Simulation summary

Task: estimate the PBEsol result for Ru substituting for Sc at the coincidence interface of Al3Sc(111) with Ru(0001) (one solute atom per 0.87 nm², matched at 3:13 surface cells, rotated by 16.1°, Ru strained by 2.7% and 2.7%) (remark: the same calculation in r2SCAN missed its lab check; an idealized interface, with no sites tried inside the Ru; the conductor would break within itself first).
Answer: Rice-Wang strengthening energy per solute atom (positive = strengthening, negative = embrittling), solute remaining on the Al3Sc surface 0.08 eV

Task: estimate the PBEsol result for Hf at the Σ7 (321)[-111] symmetric tilt grain boundary in bcc Mo (one solute atom per 0.93 nm²) (remark: only its sign in r2SCAN was checked against measurements).
Answer: Rice-Wang change in work of separation per solute atom, solute at its most stable site on either fracture surface (negative if embrittling) 0.05 eV

Task: estimate the RPBE result for Cr in the symmetric tilt Σ3(111)/[1-10] GB of fcc Cu (one solute atom per 0.66 nm²) (remark: only its sign in r2SCAN was checked against measurements).
Answer: Rice-Wang change in work of separation per solute atom, solute at its most stable site on either fracture surface (negative if embrittling) 0.05 eV

Task: estimate the PBEsol result for sulfur at the coincidence-lattice interface between the (001) faces of W and TiN (one solute atom per 0.80 nm², matched at 8:9 surface cells, rotated by 45°, TiN strained by -0.2% and -0.2%) (remark: the same calculation in r2SCAN missed its lab check; an idealized interface, with no sites tried inside the TiN).
Answer: Δ(2γ_int) per solute atom in the Rice-Wang model, solute on the W fracture surface (negative = embrittling) -2.60 eV

Task: estimate the r²SCAN result for Mg at a Σ = 13 (510)[001] symmetric tilt GB in face-centred cubic Al (one solute atom per 1.22 nm²) (remark: only its sign was checked against measurements).
Answer: Rice-Wang change in work of separation per solute atom, solute at its most stable site on either fracture surface (negative if embrittling) 0.23 eV and segregation-induced change in ideal work of fracture per unit area, solute at its most stable site on either fracture surface 0.03 J m-2

Task: estimate the PBEsol result for Br segregant at the N-terminated Cu(111)/TiN(111) coincidence interface (one solute atom per 0.66 nm², matched at 4:3 surface cells, rotated by 30°, TiN strained by -2.4% and -2.4%) (remark: the same calculation in r2SCAN missed its lab check; an idealized interface, with no sites tried inside the TiN).
Answer: Rice-Wang strengthening energy per solute atom (positive = strengthening, negative = embrittling), solute remaining on the TiN surface -3.18 eV

Task: estimate the RPBE result for Mg at the coincidence interface of Ir(111) with β-Si3N4(0001) (one solute atom per 1.60 nm², matched at 25:3 surface cells, rotated by 30°, Si3N4 strained by 3.2% and 3.2%) (remark: the same calculation in r2SCAN missed its lab check; an idealized interface, with no sites tried inside the Si3N4; the fracture surfaces are metastable; includes a transfer of charge that parted faces wouldn't have).
Answer: Rice-Wang strengthening energy per solute atom (positive = strengthening, negative = embrittling), solute remaining on the Si3N4 surface 0.73 eV

Task: estimate the r²SCAN result for Pd at the coincidence interface of Mo(110) with Ru(0001) (one solute atom per 1.05 nm², matched at 15:16 surface cells, rotated by 24.7°, Ru strained by 3% and 0.9%) (remark: this method missed its lab check; an idealized interface, with no sites tried inside the Ru).
Answer: Δ(2γ_int) per solute atom in the Rice-Wang model, solute on the Ru fracture surface (negative = embrittling) -0.02 eV and Δ(2γ_int), solute on the Ru fracture surface 0.00 J m-2

Q: What does RPBE give for Mg at the coincidence-site interface formed by Mo(110) and wurtzite-type AlN(000-1) with N termination (one solute atom per 0.84 nm², matched at 6:5 surface cells, rotated by 19.5°, AlN strained by 1.4% and -0.6%) (remark: the same calculation in r2SCAN missed its lab check; an idealized interface, with no sites tried inside the AlN)?
A: The Δ(2γ_int) per solute atom in the Rice-Wang model, solute on the Mo fracture surface (negative = embrittling) is -0.12 eV.

Task: estimate the PBEsol result for Mn substituting for Si at the coincidence interface of Si-terminated CoSi2(111) with Ta-terminated WC-type TaN(0001) (one solute atom per 0.86 nm², matched at 7:12 surface cells, rotated by 10.9°, TaN strained by -2.2% and -2.2%) (remark: the same calculation in r2SCAN missed its lab check; an idealized interface, with no sites tried inside the TaN; the conductor would break within itself first).
Answer: Rice-Wang strengthening energy per solute atom (positive = strengthening, negative = embrittling), solute remaining on the CoSi2 surface -0.74 eV

Q: What does RPBE give for substitutional Zn on Ti sites at the (131) twin boundary of C54-TiSi2 (one solute atom per 0.73 nm², with a the shortest axis and c the longest) (remark: not checked against measurements)?
A: The effect of solute on work of separation, per solute atom, Rice-Wang (positive = cohesion-enhancing, negative = embrittling), without solute rearrangement to other surface sites is -0.51 eV.

Task: estimate the RPBE result for Mg at the Σ5 (001) twist GB in fcc Ir (one solute atom per 0.74 nm²) (remark: only its sign in r2SCAN was checked against measurements).
Answer: effect of solute on work of separation, per solute atom, Rice-Wang (positive = cohesion-enhancing, negative = embrittling), without solute rearrangement to other surface sites -0.32 eV

Task: estimate the r²SCAN result for Ti substituting for Ir at the Σ3 (112)[1-10] symmetric tilt grain boundary in CsCl-type IrAl (one solute atom per 0.88 nm²) (remark: not checked against measurements).
Answer: Rice-Wang change in work of separation per solute atom, solute at its most stable site on either fracture surface (negative if embrittling) -1.63 eV, segregation-induced change in ideal work of fracture per unit area, solute at its most stable site on either fracture surface -0.30 J m-2 and segregation energy at the free surface for the solute in its preferred site on either fracture surface, zero at a substitutional site in bulk IrAl (negative = segregates) -2.13 eV

Task: estimate the PBEsol result for Ta substituting for Si at the Σ11 (113)[1-10] symmetric tilt grain boundary in fluorite NiSi2 (one solute atom per 0.72 nm²) (remark: not checked against measurements; the cut leaves faces that lie above the crystal's plain ones).
Answer: Rice-Wang change in work of separation per solute atom, solute at its most stable site on either fracture surface (negative if embrittling) 1.40 eV

Task: estimate the RPBE+D4 result for Mn at the CSL interface of Ru(0001) with two graphene layers (one solute atom per 0.82 nm², matched at 13:16 surface cells, rotated by 13.9°, graphene strained by -1% and -1%) (remark: the same calculation in r2SCAN missed its lab check; an idealized interface, with no sites tried inside the graphene; its dispersion energy is unsure; its electronic state is unsure).
Answer: Δ(2γ_int) per solute atom in the Rice-Wang model, solute on the Ru fracture surface (negative = embrittling) 0.07 eV

Q: What does r²SCAN give for S impurity at the Σ5 (210)[001] symmetric tilt grain boundary in face-centered cubic Au (one solute atom per 0.76 nm²) (remark: only its sign was checked against measurements)?
A: The Rice-Wang change in work of separation per solute atom, solute at its most stable site on either fracture surface (negative if embrittling) is -1.45 eV and the segregation-induced change in ideal work of fracture per unit area, solute at its most stable site on either fracture surface is -0.31 J m-2.

Task: estimate the r²SCAN result for Sb at the coincidence interface of Mo(110) with β-Si3N4(0001) (one solute atom per 1.05 nm², matched at 15:2 surface cells, rotated by 19.5°, Si3N4 strained by 3.6% and 1.5%) (remark: this method missed its lab check; an idealized interface, with no sites tried inside the Si3N4; the fracture surfaces are metastable; the parted face has a broken bond, near which the guest sits; includes a transfer of charge that parted faces wouldn't have).
Answer: Rice-Wang strengthening energy per solute atom (positive = strengthening, negative = embrittling), solute remaining on the Si3N4 surface -1.33 eV and ΔW_sep/A, solute on the Si3N4 fracture surface -0.20 J m-2

Q: What does RPBE give for substitutional Nb on the Rh site at the Σ3 (112)[1-10] symmetric tilt grain boundary of CsCl-type RhAl (one solute atom per 0.87 nm²) (remark: not checked against measurements)?
A: The effect of solute on work of separation, per solute atom, Rice-Wang (positive = cohesion-enhancing, negative = embrittling), without solute rearrangement to other surface sites is 0.63 eV.

Q: What does PBEsol give for the (21-31) twin boundary in hcp Ru with Ge solute (one solute atom per 0.93 nm²) (remark: only its sign in r2SCAN was checked against measurements)?
A: The Rice-Wang change in work of separation per solute atom, solute at its most stable site on either fracture surface (negative if embrittling) is -1.45 eV.

Task: estimate the RPBE result for W on Cu sites at the coincidence-matched interface of TiN(001) with Al-terminated θ-CuAl2(001) (one solute atom per 0.72 nm², matched at 1:4 surface cells, rotated by 0°, TiN strained by 0.3% and 0.3%) (remark: the same calculation in r2SCAN missed its lab check; an idealized interface, with no sites tried inside the TiN; may depend strongly on the coverage).
Answer: Rice-Wang strengthening energy per solute atom (positive = strengthening, negative = embrittling), solute remaining on the TiN surface 4.98 eV

Task: estimate the r²SCAN result for Mo-doped Σ9 (221)[1-10] symmetric tilt grain boundary of fcc Rh (one solute atom per 0.87 nm²) (remark: only its sign was checked against measurements; the host has moments that may be an artifact).
Answer: Rice-Wang change in work of separation per solute atom, solute at its most stable site on either fracture surface (negative if embrittling) -0.19 eV and segregation-induced change in ideal work of fracture per unit area, solute at its most stable site on either fracture surface -0.04 J m-2

Q: What does PBEsol give for the Mo_W substitutional defect at the (114) symmetric [1-10]-tilt grain boundary in C11b WSi2 (one solute atom per 0.82 nm²) (remark: not checked against measurements)?
A: The Rice-Wang change in work of separation per solute atom, solute at its most stable site on either fracture surface (negative if embrittling) is -0.01 eV.

Q: What does r²SCAN give for Cl at the coincidence-site interface formed by Ru(0001) and wurtzite-type AlN(000-1) with N termination (one solute atom per 0.76 nm², matched at 4:3 surface cells, rotated by 30°, AlN strained by 0.5% and 0.5%) (remark: this method missed its lab check; an idealized interface, with no sites tried inside the AlN)?
A: The Δ(2γ_int) per solute atom in the Rice-Wang model, solute on the Ru fracture surface (negative = embrittling) is -4.14 eV and the Δ(2γ_int), solute on the Ru fracture surface is -0.87 J m-2.

Q: What does r²SCAN give for Ag at the coincidence-site interface formed by Ru(0001) and WC-structure TaN(0001) with Ta termination (one solute atom per 1.01 nm², matched at 16:13 surface cells, rotated by 13.9°, TaN strained by 2.2% and 2.2%) (remark: this method missed its lab check; an idealized interface, with no sites tried inside the TaN; the host has moments that may be an artifact; the conductor would break within itself first)?
A: The Δ(2γ_int) per solute atom in the Rice-Wang model, solute on the Ru fracture surface (negative = embrittling) is -1.08 eV and the Δ(2γ_int), solute on the Ru fracture surface is -0.17 J m-2.

Q: What does PBEsol give for Al at the coincidence interface of Ir(111) with Ti(0001) (one solute atom per 1.02 nm², matched at 16:13 surface cells, rotated by 13.9°, Ti strained by 2.7% and 2.7%) (remark: the same calculation in r2SCAN missed its lab check; an idealized interface, with no sites tried inside the Ti; the interface's composition is only metastable; a lower structure may exist; the conductor would break within itself first)?
A: The Δ(2γ_int) per solute atom in the Rice-Wang model, solute on the Ti fracture surface (negative = embrittling) is 1.54 eV.

Q: What does r²SCAN give for Cl at the Σ9 symmetric tilt boundary with GB plane (114) and tilt axis [1-10] in bcc W (one solute atom per 0.85 nm²) (remark: only its sign was checked against measurements)?
A: The Rice-Wang change in work of separation per solute atom, solute at its most stable site on either fracture surface (negative if embrittling) is -4.70 eV and the segregation-induced change in ideal work of fracture per unit area, solute at its most stable site on either fracture surface is -0.88 J m-2.

Task: estimate the RPBE result for the Ti_Al substitutional defect at the coincidence interface between RuAl(110) and O-terminated SiO2(0001) (α-quartz) (one solute atom per 1.26 nm², matched at 10:6 surface cells, rotated by 0°, SiO2 strained by 1.1% and -1%) (remark: the same calculation in r2SCAN missed its lab check; an idealized interface, with no sites tried inside the SiO2; the partner has distorted; the host has moments that may be an artifact; the interface was relaxed in a higher electronic state; the conductor would break within itself first; the fracture surfaces are metastable; the bare oxygen-rich face may have a lower form).
Answer: Rice-Wang strengthening energy per solute atom (positive = strengthening, negative = embrittling), solute remaining on the RuAl surface 0.57 eV

Q: What does PBEsol give for copper on Si sites in the tetragonal WSi2(110) / Ti-terminated TiN(111) coincidence interface (one solute atom per 0.71 nm², matched at 4:9 surface cells, rotated by 0.2°, TiN strained by 1.2% and 0.4%) (remark: the same calculation in r2SCAN missed its lab check; an idealized interface, with no sites tried inside the TiN; the conductor would break within itself first)?
A: The Rice-Wang strengthening energy per solute atom (positive = strengthening, negative = embrittling), solute remaining on the WSi2 surface is -0.39 eV.

Task: estimate the PBEsol result for P on the Mo site at the tetragonal MoSi2(110)‖β-Si3N4(0001) coincidence interface (one solute atom per 0.53 nm², matched at 3:1 surface cells, rotated by 29.9°, Si3N4 strained by 3.1% and 2.8%) (remark: the same calculation in r2SCAN missed its lab check; an idealized interface, with no sites tried inside the Si3N4; the fracture surfaces are metastable; holds only for this coverage, as the guest rebuilds the face; includes a transfer of charge that parted faces wouldn't have).
Answer: Rice-Wang strengthening energy per solute atom (positive = strengthening, negative = embrittling), solute remaining on the Si3N4 surface 0.11 eV

Q: What does PBEsol give for Mo segregant at the Ta-terminated Rh(111)/WC-type TaN(0001) coincidence interface (one solute atom per 1.00 nm², matched at 16:13 surface cells, rotated by 13.9°, TaN strained by 1.5% and 1.5%) (remark: the same calculation in r2SCAN missed its lab check; an idealized interface, with no sites tried inside the TaN; the conductor would break within itself first)?
A: The Δ(2γ_int) per solute atom in the Rice-Wang model, solute on the Rh fracture surface (negative = embrittling) is -0.42 eV.

Q: What does r²SCAN give for Sb substituting for Si at the coincidence interface of tetragonal MoSi2(110) with Ti(0001) (one solute atom per 0.71 nm², matched at 4:9 surface cells, rotated by 0.1°, Ti strained by 2.8% and 2.5%) (remark: this method missed its lab check; an idealized interface, with no sites tried inside the Ti; a lower structure may exist; a lower, rearranged form isn't counted; the conductor would break within itself first)?
A: The Rice-Wang strengthening energy per solute atom (positive = strengthening, negative = embrittling), solute remaining on the MoSi2 surface is -1.52 eV and the ΔW_sep/A, solute on the MoSi2 fracture surface is -0.34 J m-2.

Q: What does PBEsol give for Si substituting for Hf at the (110) twin boundary in monoclinic HfO2 (charge 0, one solute atom per 1.15 nm²) (remark: not checked against measurements; the cut leaves faces that lie above the crystal's plain ones)?
A: The Rice-Wang change in work of separation per solute atom, solute at its most stable site on either fracture surface (negative if embrittling) is -0.88 eV.